First-principles data

Formula & Space group & Theory & Shear modulus (Hill average) [GPa] & Young's modulus (Hill average) [GPa] & Highest zone-centre vibration of the computed cell [cm⁻¹] & Energy of mixing from Ba3ScO and Ba3PbO in the Pm-3m structure [meV/atom] & Poisson's ratio (Hill average) & Longitudinal speed of sound in a polycrystal [km/s] \\
\hline
PbScBa$_6$O$_2$ & Fm-3m & MACE-MPA-0 (machine-learned potential) & 14.20 & 36.34 & 215.8 & 26.52 & 0.280 & 2.977 \\